Calculated properties

[PBEsol on rescaled r2SCAN geometries] added hydrogen atom in amorphous Ti42Si8N50, average over simulation cells, zero-point energy not included (remark: not checked against measurements; the glass itself settled at a site, which makes this unsure; for H in metallic glasses such barriers are mostly above the measured ones; a learned potential made the glass): diffusion barrier = 1.63 eV
[PBEsol on rescaled r2SCAN geometries] added nitrogen atom in amorphous TaN, saddle point that sets the percolation threshold energy in one cell, nearby Ta at 1.96, 2.29 and 2.36 Å, not ZPE-corrected (remark: not checked against measurements; the glass itself settled at a site, which makes this unsure; a most stable site has a host atom moved to another place, and a lower one may have been missed; exchange with the host's own atoms wasn't searched, and may be easier; for H in metallic glasses such barriers are mostly above the measured ones; a learned potential made the glass): diffusion barrier = 2.86 eV
[r2SCAN] an extra F atom in amorphous Ti42Si8N50, in one cell, at the highest saddle of the easiest endless path, with nearby atoms Si 1.71, Ti 2.23, Ti 2.40, Ti 2.42 Å away, without zero-point energy (remark: not checked against measurements; a most stable site has a host atom moved to another place, and a lower one may have been missed; for H in metallic glasses such barriers are mostly above the measured ones; a learned potential made the glass): diffusion barrier = 2.93 eV
[r2SCAN] added chlorine atom in amorphous Ti42Si8N50, in one cell, at the highest saddle of the easiest endless path, with nearby atoms Si 2.08, Ti 2.35, Ti 2.67, Ti 2.73 Å away, without zero-point energy (remark: not checked against measurements; the glass itself settled at a site, which makes this unsure; a site's energy may be too low, if the glass itself settled; the glass itself settled at a saddle, which makes this unsure; a most stable site has a host atom moved to another place, and a lower one may have been missed; for H in metallic glasses such barriers are mostly above the measured ones; a learned potential made the glass): diffusion barrier = 3.70 eV
[PBEsol on rescaled r2SCAN geometries] added oxygen atom in amorphous WN, average over simulation cells, zero-point energy not included (remark: not checked against measurements; the glass itself settled at a site, which makes this unsure; one hop may have a higher saddle; an unconverged hop may be higher; leaves out a cell with no converged saddle; for H in metallic glasses such barriers are mostly above the measured ones; a learned potential made the glass): diffusion barrier = 1.83 eV
[RPBE on rescaled r2SCAN geometries] added fluorine atom in amorphous Ta4N5, in one cell, at the highest saddle of the easiest endless path, with nearby atoms Ta 2.01, Ta 2.09, N 2.18, Ta 2.31 Å away, without zero-point energy (remark: not checked against measurements; a most stable site has a host atom moved to another place, and a lower one may have been missed; an unconverged hop may be higher; for H in metallic glasses such barriers are mostly above the measured ones; a learned potential made the glass): diffusion barrier = 2.25 eV
[PBEsol on rescaled r2SCAN geometries] an extra N atom in amorphous MoN, mean over cells, without zero-point energy (remark: not checked against measurements; the glass itself settled at a saddle, which makes this unsure; a most stable site has a host atom moved to another place, and a lower one may have been missed; one hop may have a higher saddle; the chain of hops may not join up in DFT; leaves out a cell with no converged saddle; exchange with the host's own atoms wasn't searched, and may be easier; for H in metallic glasses such barriers are mostly above the measured ones; a learned potential made the glass): diffusion barrier = 2.64 eV
[r2SCAN] added chlorine atom in amorphous Ta2N, average over simulation cells, zero-point energy not included (remark: not checked against measurements; the glass itself settled at a site, which makes this unsure; a saddle's energy may be too low, if the glass itself settled; a most stable site has a host atom moved to another place, and a lower one may have been missed; an unconverged hop may be higher; a cell of the glass isn't fully settled; for H in metallic glasses such barriers are mostly above the measured ones; a learned potential made the glass): diffusion barrier = 3.77 eV
[r2SCAN] added nitrogen atom in amorphous Ti42Si8N50, in one cell, at the highest saddle of the easiest endless path, with nearby atoms Ti 1.89, Ti 1.99, Si 2.21 Å away, without zero-point energy (remark: not checked against measurements; the glass itself settled at a site, which makes this unsure; exchange with the host's own atoms wasn't searched, and may be easier; for H in metallic glasses such barriers are mostly above the measured ones; a learned potential made the glass): diffusion barrier = 3.58 eV
[PBEsol on rescaled r2SCAN geometries] added oxygen atom in amorphous Ta75Si25, average over simulation cells, zero-point energy not included (remark: not checked against measurements; the glass itself settled at a site, which makes this unsure; for H in metallic glasses such barriers are mostly above the measured ones; a learned potential made the glass): diffusion barrier = 1.97 eV
[r2SCAN] added oxygen atom in amorphous Ta50C25N25, average over simulation cells, zero-point energy not included (remark: not checked against measurements; a saddle's energy may be too low, if the glass itself settled; a most stable site has a host atom moved to another place, and a lower one may have been missed; for H in metallic glasses such barriers are mostly above the measured ones; a learned potential made the glass): diffusion barrier = 2.46 eV
[RPBE on rescaled r2SCAN geometries] an extra C atom in amorphous Ti42Si8N50, mean over cells, without zero-point energy (remark: not checked against measurements; the glass itself settled at a saddle, which makes this unsure; a site's energy may be too low, if the glass itself settled; for H in metallic glasses such barriers are mostly above the measured ones; a learned potential made the glass): diffusion barrier = 3.25 eV
[PBEsol on rescaled r2SCAN geometries] added chlorine atom in amorphous Ru50Ta50, in one cell, at the highest saddle of the easiest endless path, with nearby atoms Ru 2.24, Ta 2.32, Ta 2.36, Ta 2.37, Ru 2.68, Ta 2.92 Å away, without zero-point energy (remark: not checked against measurements; a site's energy may be too low, if the glass itself settled; an unconverged hop may be higher; for H in metallic glasses such barriers are mostly above the measured ones; a learned potential made the glass): diffusion barrier = 2.08 eV
[PBEsol on rescaled r2SCAN geometries] added nitrogen atom in amorphous Ti37Al27C36, average over simulation cells, zero-point energy not included (remark: not checked against measurements; the glass itself settled at a site, which makes this unsure; for H in metallic glasses such barriers are mostly above the measured ones; a learned potential made the glass): diffusion barrier = 1.67 eV
[PBEsol on rescaled r2SCAN geometries] added fluorine atom in amorphous Ti35Si22N43, in one cell, at the highest saddle of the easiest endless path, with nearby atoms Si 1.76, Ti 1.98, N 2.30 Å away, without zero-point energy (remark: not checked against measurements; the glass itself settled at a site, which makes this unsure; for H in metallic glasses such barriers are mostly above the measured ones; a learned potential made the glass): diffusion barrier = 2.21 eV
[r2SCAN] added oxygen atom in amorphous Ti35Al15N50, average over simulation cells, zero-point energy not included (remark: not checked against measurements; the glass itself settled at a saddle, which makes this unsure; a most stable site has a host atom moved to another place, and a lower one may have been missed; leaves out a cell with no converged saddle; for H in metallic glasses such barriers are mostly above the measured ones; a learned potential made the glass): diffusion barrier = 3.36 eV
[PBEsol on rescaled r2SCAN geometries] added nitrogen atom in amorphous Ta4N5, saddle point that sets the percolation threshold energy in one cell, nearby Ta at 1.87, 1.93 and 2.06 Å, not ZPE-corrected (remark: not checked against measurements; the glass itself settled at a site, which makes this unsure; a most stable site has a host atom moved to another place, and a lower one may have been missed; an unconverged hop may be higher; exchange with the host's own atoms wasn't searched, and may be easier; for H in metallic glasses such barriers are mostly above the measured ones; a learned potential made the glass): diffusion barrier = 3.66 eV
[PBEsol on rescaled r2SCAN geometries] added fluorine atom in amorphous TiSi, in one cell, at the highest saddle of the easiest endless path, with nearby atoms Ti 2.10, Ti 2.12, Ti 2.19, Si 2.28 Å away, without zero-point energy (remark: not checked against measurements; a most stable site has a host atom moved to another place, and a lower one may have been missed; for H in metallic glasses such barriers are mostly above the measured ones; a learned potential made the glass): diffusion barrier = 1.84 eV
[r2SCAN] an extra O atom in amorphous TiSi, in one cell, at the highest saddle of the easiest endless path, with nearby atoms Si 1.70, Ti 2.05, Ti 2.21, Ti 2.44 Å away, without zero-point energy (remark: not checked against measurements; a most stable site has a host atom moved to another place, and a lower one may have been missed; for H in metallic glasses such barriers are mostly above the measured ones; a learned potential made the glass): diffusion barrier = 2.17 eV
[PBEsol on rescaled r2SCAN geometries] added chlorine atom in amorphous Ta36Si14N50, average over simulation cells, zero-point energy not included (remark: not checked against measurements; a most stable site has a host atom moved to another place, and a lower one may have been missed; the glass itself settled at a site, which makes this unsure; leaves out a cell with no converged saddle; for H in metallic glasses such barriers are mostly above the measured ones; a learned potential made the glass): diffusion barrier = 4.22 eV
[PBEsol on rescaled r2SCAN geometries] added chlorine atom in amorphous Ta4N5, in one cell, at the highest saddle of the easiest endless path, with nearby atoms Ta 2.36, N 2.38, N 2.43, N 2.52, N 2.52, Ta 2.58, Ta 2.63, Ta 2.99 Å away, without zero-point energy (remark: not checked against measurements; a most stable site has a host atom moved to another place, and a lower one may have been missed; for H in metallic glasses such barriers are mostly above the measured ones; a learned potential made the glass): diffusion barrier = 3.30 eV
[r2SCAN] added nitrogen atom in amorphous Ta36Si14N50, average over simulation cells, zero-point energy not included (remark: not checked against measurements; the glass itself settled at a site, which makes this unsure; a saddle's energy may be too low, if the glass itself settled; a cell of the glass isn't fully settled; exchange with the host's own atoms wasn't searched, and may be easier; for H in metallic glasses such barriers are mostly above the measured ones; a learned potential made the glass): diffusion barrier = 2.86 eV